{"compound": "HgBeS₂", "space_group": "I4̄2d", "system": "(110) slab, S termination above HgBe, from the bulk band edges", "method": "r²SCAN", "CBM depth below vacuum [eV]": 4.22}
{"compound": "MgZnSe₂", "space_group": "R3m", "system": "(112̄0) slab, MgZnSe₂ termination above MgZnSe₂, from the bulk band edges", "method": "HSE", "CBM depth below vacuum [eV]": 3.74}
{"compound": "AgNb₃O₈", "space_group": "Ibam", "system": "(011) slab, O termination above O and 2 O, from the bulk band edges", "method": "HSE", "CBM depth below vacuum [eV]": 4.94}
{"compound": "BaCaFe4O8", "space_group": "P-31m", "system": "(0001) surface, ending in half a plane of BaO2 over 2 Fe, from the bulk band edges", "method": "r2SCAN+U", "CBM depth below vacuum [eV]": 2.05}
{"compound": "Sr₃Lu₂O₆", "space_group": "I4/mmm", "system": "(101) slab, O termination above Lu, from the bulk band edges", "method": "HSE", "CBM depth below vacuum [eV]": 0.72}
{"compound": "SrCa2P2", "space_group": "P-3m1", "system": "(0001) surface, ending in Ca over P, from the bulk band edges", "method": "r2SCAN+rVV10", "CBM depth below vacuum [eV]": 1.08}
{"compound": "BaIn₂P₂", "space_group": "P6₃/mmc", "system": "(0001) slab, a half-occupied layer of Ba termination above P, from the bulk band edges", "method": "r2SCAN+rVV10", "remark": "The ionisation energy lies outside the usual range, so it may be wrong", "CBM depth below vacuum [eV]": 0.60}
{"compound": "Ga2GeO5", "space_group": "Pnnm", "system": "(101) surface, ending in O over O and GaGe, from the bulk band edges", "method": "r²SCAN", "CBM depth below vacuum [eV]": 4.79}